Calculated properties

Formula	Symmetry	System	Functional	Remark	Result
Mg2ZnCdS4	I-4	-	PBEsol+D3(BJ)	doubtful: it includes the strain energy of another functional's geometry	formation energy -1.1 eV per atom
Ti4NbCo	P4/mmm	-	r2SCAN meta-GGA	-	mean density of states in a window of roughly ±0.4 eV centred on EF 1.075 states/eV per atom; DOS spin polarization near EF 2.92 %; maximum site-projected spin moment 1.175 μ_B
trigonal SrMg2SbBi	P3m1	-	MS-B86bl	doubtful	me* 0.09 m_e
orthorhombic HfMoSi	Ima2	-	PET-OMat-S (machine-learned potential)	-	bulk modulus K 172 GPa
rhombohedral RbMgZnBO3Br2	R3	-	DFT (PBEsol)	without LO-TO splitting	ω_max(Γ) 1248 1/cm
trigonal HfNb2TaN4	P3m1	-	DFT (PBEsol)	-	min. optical phonon freq. at Γ (imag. as negative) 93.00 1/cm; 300 K lattice-scattering resistivity in the basal plane 18.45 μΩ·cm; phonon-limited resistivity along the c axis at 300 K 82.09 μΩ·cm; electron-phonon coupling constant λ 0.214; electron mean free path at 300 K 11.80 nm
tetragonal tin(IV) bromide	I-42m	-	HSE06+D3	-	calculated E_gap 4.0 eV
rhombohedral Li3MoS3F3	R3	-	HSE06 hybrid DFT	-	me* 1.00 m_e
Mg4IrCu	I422	-	DFT (PBEsol)	-	mean density of states in a window of roughly ±0.2 eV centred on EF 0.227 states/eV per atom; Hill-averaged shear modulus GH 39.10 GPa; Young's modulus (Voigt–Reuss–Hill average) 99.30 GPa; second-order elastic constant C11 105.5 GPa; second-order elastic constant C12 67.13 GPa; second-order elastic constant C13 41.55 GPa
tetragonal ordered Ga0.2Al0.8N	I-4	at 5 GPa	PET-MAD-S 1.6 (machine-learned potential)	-	volume 10 A^3/atom
rhombohedral ZnLaAg2	R-3m	-	HSE06 hybrid DFT	-	volume 23 A^3/atom
monoclinic ordered Mg0.25Cd0.25Zn0.5Te0.75S0.25	Cm	-	DFT (PBEsol)	-	hole eff. mass (directional harmonic avg.) 0.245 m_e; Hill-averaged shear modulus GH 18.28 GPa; Young's modulus (Voigt–Reuss–Hill average) 48.65 GPa; Γ-point frequency of the computational cell's topmost phonon branch 315.3 1/cm; energy relative to the composition-weighted average of MgCdZn2S4 and MgCdZn2Te4 in their P-42m forms 32.45 meV/atom; Poisson's ratio (Voigt–Reuss–Hill average) 0.330